Calculated properties

ClNa (Fm-3m, cubic), stretched along [100], otherwise unconstrained by r²SCAN → length of the most stretched Na–Cl bond at 0% tensile strain 2.799 Å, length of the most stretched Na–Cl bond at 1% tensile strain 2.827 Å, length of the most stretched Na–Cl bond at 2.5% tensile strain 2.869 Å, length of the most stretched Na–Cl bond at 5% tensile strain 2.939 Å, length of the most stretched Na–Cl bond at 7.5% tensile strain 3.009 Å, length of the most stretched Na–Cl bond at 8.1% tensile strain 3.026 Å